LiNa3O5Ru [P-1, no. 2]
functional: DFT-r2SCAN
V/N: 11.0 Å^3/atom

Ba3Ce2O5Cl2 [I4/mmm]
functional: r²SCAN+U
V/N: 22.2 Å^3/atom

GaOSc2Y [P4/mmm, no. 123]
functional: DFT-r2SCAN
V/N: 17.8 Å^3/atom

ClF6U2 [C2/m, no. 12]
functional: r²SCAN+U
V/N: 16.0 Å^3/atom

Tl2Sc2HfTe6 [C2/m]
functional: r²SCAN+rVV10
V/N: 32.9 Å^3/atom

EuY2Se3 [P-3m1]
functional: r²SCAN+rVV10
V/N: 24.9 Å^3/atom

C12H17N3O2 [P-1, no. 2]
functional: r²SCAN+rVV10
V/N: 8.8 Å^3/atom

AuMnRbS2 [Cmme, no. 67]
functional: r²SCAN+rVV10
V/N: 23.9 Å^3/atom